Within DD-PBE0 on HSE06 geometries, the point defect Al<sub>Hf</sub> in o-HfO<sub>2</sub> [No. 29] (charge 0, spin 1/2, about C1 symmetry, nucleus: Hf with 7 O at 2.01 to 2.44 Å, 2.44 Å from the atom with the most spin) (remark: a lower, rearranged state exists; the electron may be partly the host's own; the isotropic part lacks core polarization) is found to have an isotropic ¹⁷⁷Hf hyperfine coupling a of -9.97 MHz and an axial ¹⁷⁷Hf hyperfine coupling b (A∥ = a + 2b) of -0.27 MHz.